anatase TiO2(001) hydroxylated to 4.7 terminal OH groups/nm², surface O atom (bonded to H and Ti, and to Al of the adsorbate; donating an H bond to O; 0.1 Å below the adsorbate-free surface's top heavy atom) beside the adsorbed product of the step O-H* + AlMe2(OiPr) → O-AlMe(OiPr)* + CH4, adsorbed at a surface density of 0.78 × 10¹⁴ per cm²; r2SCAN+rVV10 (remark: the real surface's full reconstruction is left out; the product may have lower forms); O–H bond length 1.00 Å; O–Ti bond length 1.93 Å; r(O_surf–Al_ads) 1.83 Å; length of the hydrogen bond donated to oxygen, measured between H and the acceptor 1.75 Å
IrAl (Pm-3m), randomly placed interstitial N atoms, 2.8 per 100 lattice sites, begun on the site that a DFT search chose; r2SCAN on PBEsol geometries (remark: the interstitials may not be on their most stable site; many interstitials left their starting site); ΔE per interstitial, started instead from the MLIP-selected site 0.04 eV
α-cristobalite SiO2(101) with a single-silanol surface concentration of 4.9 × 10¹⁴ cm⁻², reaction O-AlMe2* + H2 → O-AlHMe* + CH4 (co-reactant's ligand exchange; following O-H* + AlMe3 → O-AlMe2* + CH4; the grafted Al is bonded to one O and one OH of the surface), in-plane supercell area of 1.63 nm²; HSE06-D3(BJ)//r2SCAN+rVV10; computed initial band gap E_g of the thin slab with its surface states 5.93 eV; position of the slab's highest filled level on the vacuum scale prior to the reaction step -7.30 eV; energy of the slab's lowest unoccupied state relative to the vacuum level before reaction -1.37 eV; computed energy gap of the thin slab including surface states at the reaction's saddle point 5.80 eV; computed post-reaction bandgap of the thin slab with surface states included and any volatile product desorbed 6.16 eV; vacuum-aligned highest occupied eigenvalue of the slab in the final state without any gas-phase product -7.53 eV
pristine InP(110), band of the antisymmetric N-C stretch of CH3 bonded to N (one mode per cell) at the reacting site after the step SiMe3(NMe2) → SiMe3* + NMe2*, in-plane cell area of 1.5 nm²; PBEsol (remark: not checked against measurements; the product may have lower forms); IR intensity per cell with the field normal to the surface 2.5 km/mol
a-GaZnO (Ga:Zn = 2:1), O atom (bonded to 2 Ga and 1 Zn; 2.81 Å from the defect) at an O vacancy holding two H (charge 0; as two H on metals; the missing O was bonded to 2 Ga and 2 Zn; nearest metals Zn at 1.7 Å, Ga at 2.0 Å, Ga at 2.2 Å, Zn at 2.4 Å and Zn at 3.5 Å); HSE06 on r2SCAN geometries (remark: such values missed their lab check; a learned potential made the glass; the sign means little, as η is near 1); C_Q(¹⁷O) 5.10 MHz
BiSbTe3 (P2/m), interstitial Zn, an ordered alloy; r2SCAN+rVV10 with HSE06 band edges (remark: a further charge may be stable; a lower state may be missing; this method missed its lab check); maximum stable charge state, q_max 2 e; lowest stable charge state 0.00 e
monoclinic ZrO2 (P2_1/c, no. 14), sulfur incorporated on the oxygen sublattice (S_O), charge +3, spin 1/2, on the O site with 3 Zr at a mean 2.09 Å, about C1 symmetry, nucleus: S with 1 O at 1.64 Å and 4 Zr at 2.52 to 3.09 Å, part of the defect and with the most spin; PBEsol on HSE06 geometries (remark: this charge is never the stable one; the isotropic part lacks core polarization); ³³S hfcc a_iso 86.9 MHz; ³³S anisotropic hf interaction constant b (A_parallel = a_iso + 2b) 51.4 MHz
BeO (P6_3mc, no. 186), (0001) cleavage, wurtzite, cleavage between layers spaced by 1.65 Å, complementary Be- and O-terminated faces; r²SCAN (remark: not checked against measurements; may depend on the slab's thickness); Griffith work of fracture after relaxation in a 1×1 in-plane cell (both fracture surfaces together) 9.01 J/m^2; sum of the unrelaxed surface energies of the two cleavage faces (γ_1 + γ_2) 9.83 J/m^2; ideal work of separation per severed bond (no relaxation) 3.86 eV
gas-phase ligand exchange Co(acac)2 + SiH(CH3)3 → CoH(acac) + Si(CH3)3(OC(CH3)(CHC(CH3)(O))), acac: acetylacetonate; ωB97M-V//ωB97X-D3(BJ) (remark: not checked against measurements); ΔH_rxn at 298 K 133.9 kJ mol⁻¹; reaction free energy ΔG at 100 °C and 1 bar 118.5 kJ mol⁻¹; reaction free energy ΔG at 200 °C and 1 bar 114.4 kJ mol⁻¹; reaction free energy ΔG at 300 °C and 1 bar 110.2 kJ mol⁻¹; reaction free energy ΔG at 400 °C and 1 bar 106.0 kJ mol⁻¹
β-Ga2O3, calcium incorporated on the gallium sublattice neighboring a hydrogen interstitial defect (Ca_Ga–H_i), charge-state-specific ground-state geometry; r²SCAN (remark: not checked against measurements); lowest eigenvalue of the elastic dipole tensor in charge state 0 (positive for lattice expansion) 9.7 eV; intermediate principal elastic dipole component, charge 0 (sign convention: positive = expansive) 16.9 eV; largest eigenvalue of the defect force-dipole tensor at charge 0 (positive when the defect expands the lattice) 17.3 eV
zinc-blende ZnS, sulfur monovacancy neighboring a sulfur monovacancy (V_S–V_S), charge +2, atom: S with 4 Zn at 2.26 to 2.42 Å, 3.8 Å from the defect; PBEsol ΔSCF on r2SCAN geometries (remark: such values missed their lab check, which had only other elements); E_B(S 2p) − E_B(S 2p, perfect crystal) 0.99 eV
amorphous multicomponent oxide with In, Ga and Zn cations in a mole ratio of 1:3:6, O atom (bonded to 4 Zn at 1.93 to 1.95 Å), melt-quench model no. 6, without defects; r2SCAN with semicore states (remark: such values missed their lab check; a learned potential made the glass); C_Q(¹⁷O) -1.25 MHz
antipolar orthorhombic Pbca HfO2 with a scandium cation fraction of 6.25% and a compensating oxygen-vacancy concentration of 1.56% of O sites, epitaxially strained to the (111) plane of the polar phase at -1% biaxial strain, in its own lowest-energy orientation, single Hf30Sc2O63 SQS; PBEsol (remark: not checked against measurements); computed energy gap (counting any defect levels) 3.6 eV
Mo(110) slab with a p(2×1) array of O adatoms in threefold-coordinated hollows (½ monolayer), C atom (in C4H10N; bonded to 2 H, N and C; one of 2 alike) of reacted Hf(NEt2)4 (split into C12H30HfN3 (on O) and C4H10N (on Mo)), adsorbed at a surface density of 0.55 × 10¹⁴ per cm²; PBEsol ΔSCF on r2SCAN+rVV10 geometries (remark: not checked against measurements; other products may be lower); core-level C 1s binding-energy shift (relative to C bonded to 2 H, N and C in gaseous Hf(NEt2)4, a mean over 8 such atoms, after adding the adsorbate-free surface's work function) -0.36 eV
GaN, platinum interstitial defect (Pt_i), charge +1, spin 1/2, about C1 symmetry, nucleus: Ga with 4 N at 1.92 to 1.98 Å and 1 Pt at 2.65 Å, 2.65 Å from the atom with the most spin; PBEsol on HSE06 geometries (remark: the sign means little, as η is near 1); e²qQ/h for ⁶⁹Ga 17.0 MHz
NbC (Fm-3m, no. 225), Zn solute, chemical-potential range limited by precipitation of the pure elements or by vacancies forming spontaneously, without other compounds as competing phases; r²SCAN (remark: not checked against measurements; this route is in doubt); equilibrium E_a for interstitial diffusion from the ground-state site, Nb-rich 6.59 eV; equilibrium E_a for interstitial diffusion from the ground-state site, C-rich 6.65 eV
Zn substituting for Ti at the (131) twin boundary in C54 TiSi2, one solute atom per 0.73 nm², with a the shortest axis and c the longest; r²SCAN (remark: not checked against measurements); change in ideal work of separation per segregant atom, Rice-Wang thermodynamic model, segregant remaining at its as-fractured site (negative if embrittling) -0.53 eV; W_sep(segregated) − W_sep(clean), as-cleaved solute position -0.12 J/m^2; solute segregation energy to the free surface of TiSi2, substitutional bulk reference, no migration to another surface site after cleavage (negative favours segregation) -1.20 eV
clean W(110) surface, C atom (in C2H6N; bonded to 3 H and N; one of 2 alike) of the adsorbed product of the step Ta(NMe2)5 → Ta(NMe2)4* + NMe2*, adsorbed at a surface density of 0.88 × 10¹⁴ per cm²; PBEsol ΔSCF on r2SCAN+rVV10 geometries (remark: its lab check passed, but had no case like this; the product may have lower forms); C 1s binding energy (referenced to the Fermi level, calibrated to one measured line) 285.50 eV
reaction of the H2PO4⁻ anion with Si(OSiH3)2(OH)–OH (model compound for SiO2) that cleaves the Si–O linkage in water, associative pathway, 3 additional explicit waters, etchant concentration 1 mol/L; r2SCAN-D4/SMD//B3LYP-D4 (remark: this method missed its lab check; the change with temperature is unreliable); log10 of the per-bond transition state theory rate in s⁻¹ at 80 °C in 1 M etchant 4.9; log10 of the per-bond transition state theory rate in s⁻¹ at 160 °C in 1 M etchant 4.5
single Cd atom on free-standing monolayer 1H-WS2 with a V_WS6 vacancy complex (one W and its six S neighbours missing); r2SCAN+rVV10 (remark: this method missed its lab check; the empty opening is metastable); binding energy at the most stable site, relative to the free atom (positive = bound) 4.32 eV; E_f at the lowest-energy site (μ_Cd = bulk Cd) -2.99 eV; energy of the most strongly bound site measured from the adatom state on the pristine sheet -4.11 eV
AlGa3P4 (P-43m, no. 215), silver incorporated on the gallium sublattice (Ag_Ga), alloy with an ordered atomic arrangement; r²SCAN (remark: this charge state isn't settled); minimum Ag–P interatomic distance in charge state 0 2.42 Å; displacement of Ag from the lattice site in charge state 0 0.10 Å
adsorbed Sb 5-mer on O-modified Ru(0001) (2×2 adlayer, θ = 1/4, hcp threefold sites), lowest-energy isomer identified, without surface reaction; RPBE (remark: the same calculation in r2SCAN+rVV10 missed its lab check); island binding energy per atom with respect to well-separated adatoms (> 0 if bound) -0.32 eV; binding energy of one atom to the rest of the adsorbed cluster, relative to an isolated adatom (positive if bound) -0.55 eV; E_b/n relative to isolated gas-phase atoms (positive = bound) 3.01 eV
amorphous In-Zn oxide (In:Zn = 2:1), O atom (of a hydroxyl; neighbours In at 2.13 Å (which has 6 O), In at 2.16 Å (6 O); H at 0.992 Å; 0.99 Å from the defect) at interstitial H (charge +1; as a hydroxyl; nearest metals In at 2.6 Å, In at 2.7 Å, In at 3.0 Å, In at 3.1 Å and In at 3.1 Å), 1 eV broadening, energy scale calibrated to ZnO's measured peak; r2SCAN with a full core hole (remark: not checked against measurements; a learned potential made the glass; includes a lasting rearrangement of the glass); σ_peak (O K-edge absorption, 1st of 2 peaks) 0.64 Mb; peak absorption cross section at the oxygen K edge (2nd peak out of 2) 1.47 Mb
SiI3N(C(CH3)(NCH(CH3)2))(CH(CH3)2) adsorbed on Ni/Si-terminated NiSi(010) (axes b < a < c); r2SCAN+rVV10//rev-vdW-DF2 (remark: the same calculation in rev-vdW-DF2 missed its lab check on binding energies; the surface itself rearranges; a lower, chelated state may have been missed); harmonic-oscillator adsorption free energy at 10 Pa, 200 °C 0.45 eV; harmonic-oscillator adsorption free energy at 10 Pa, 300 °C 0.75 eV; harmonic-oscillator adsorption free energy at 10 Pa, 400 °C 1.05 eV